Computed values

1. α-B in R-3m, neutral B interstitial, 48-atom cell, from the pure elements: PET-OMAD-S (machine-learned potential) formation energy 2.9 eV
2. NaLiS2 in C2/m, No. 12: PET-OMat-S (machine-learned potential) softest optical mode frequency at q = 0 (negative if unstable) 68.89 cm⁻¹